Calculated properties

Task: estimate the r2SCAN+rVV10 result for a freestanding (101)-oriented tetragonal Hf$_{0.5}$Zr$_{0.5}$O$_{2}$ (P42/nmc) thin film with a thickness of 6 cation layers (indexed with a 3.6 × 3.6 × 5.2 Å unit cell, Hf and Zr alternating plane by plane, unpassivated faces, 1 Ca at Hf sites plus 1 vacant O site per 45 Å² cell, dopants in the outermost cation layer) (remark: not checked against measurements; the doped film is only metastable).
Answer: layer-resolved mean bond-vector change on doping, cation layer 1 from the dopant side 0.48 Å, layer-resolved mean bond-vector change on doping, cation layer 2 from the dopant side 0.26 Å, layer-resolved mean bond-vector change on doping, cation layer 3 from the dopant side 0.08 Å, layer-resolved mean bond-vector change on doping, cation layer 4 from the dopant side 0.02 Å, layer-resolved mean bond-vector change on doping, cation layer 5 from the dopant side 0.01 Å and layer-resolved mean bond-vector change on doping, cation layer 6 from the dopant side 0.01 Å

Task: estimate the DFT (r2SCAN) result for Ca diffusing by the vacancy mechanism in B$_{2}$Zr (P6/mmm) (substituting for Zr, as a complex with a vacant Zr site).
Answer: net Bader charge of the Ca atom in the transition state 1.14 e, local magnetic moment on Ca in the transition state 0 Bohr magnetons, relaxation volume ΔV$_{rel}$ at the transition state 5.0 Å³, closest Ca-B contact in the saddle-point configuration 2.53 Å and closest Ca-Zr contact in the saddle-point configuration 2.64 Å

Q: What does hybrid DFT (HSE06) give for La on Hf's site next to Y on Zr's site in HfZrO4 (Pc) (polar orthorhombic phase, Hf and Zr in alternate (001) planes, charge -1, spin 1/2, about C1 symmetry, nucleus: Hf with 7 O at 2.07 to 2.20 Å, 2.13 Å from the atom with the most spin) (remark: this charge is never the stable one; the defect's images may have set the spin's place; the isotropic part lacks core polarization)?
A: The ¹⁷⁷Hf isotropic hyperfine parameter a$_{iso}$ is -15.7 MHz and the axial part (A∥ − A$_{iso}$)/2 of the ¹⁷⁷Hf hyperfine tensor is -0.49 MHz.

Task: estimate the G0W0@ωB97X-D3(BJ)//ωB97X-D3(BJ) result for gaseous In(CH2tBu)Cl2 (name: dichloro(neopentyl)indium) (remark: not checked against measurements).
Answer: BE of occupied level 14 (levels counted from the highest, degeneracies grouped) 22.7 eV, BE of occupied level 15 (levels counted from the highest, degeneracies grouped) 23.5 eV, BE of occupied level 16 (levels counted from the highest, degeneracies grouped) 24.2 eV, BE of occupied level 17 (levels counted from the highest, degeneracies grouped) 25.3 eV, BE of occupied level 18 (levels counted from the highest, degeneracies grouped) 25.4 eV and BE of occupied level 19 (levels counted from the highest, degeneracies grouped) 25.6 eV